First-principles data

Hf1 Nb2 O8 Zr1 (P422) by PBE => volume 11 Å³/atom